DFT results

tetragonal KNi2Se2(101) (I4/mmm) (3.7 Å film) was studied in LDA, where its density of states within about 0.2 eV of the Fermi level equals 0.884 states/eV per atom.

The (11-20) surface of TiHfCN (R3m) (9.4 Å film) was studied in PBE, where its density of states within about 0.2 eV of the Fermi level equals 0.391 states/eV per atom.